DFT results

non-crystalline In–Ga–Zn oxide with [In]:[Ga]:[Zn] = 3:1:1, 12 O atoms (those within 4 Å of the defect) at an O vacancy holding one H (charge -1; as H on metal; the missing O was bonded to 2 In and 2 Zn; nearest metals Zn at 1.8 Å, Zn at 1.9 Å, In at 2.1 Å, In at 2.6 Å and Zn at 3.7 Å)
functional: r2SCAN meta-GGA
remark: not checked against measurements; a learned potential made the glass; it may ionize in a larger cell; metals trap two of the electrons, and in HSE06 such forms are almost never as stable as charge +1; without the cell's charged background, about 0.2 eV higher per unit of positive charge
average O 1s XPS binding-energy shift (initial-state approximation, referenced to the same atoms without the defect): 0.04 eV